Compound & Space group & Method & Volume [Å³ per atom] \\
\hline
CrMnGaC & R3m, rhombohedral & r²SCAN & 11 \\
Sc2IrSn & P4/mmm, tetragonal & r²SCAN & 20 \\
PdCu4Ag & Cmmm, orthorhombic & r²SCAN & 13 \\
CaY5S6 & C2/m, monoclinic & r²SCAN & 21 \\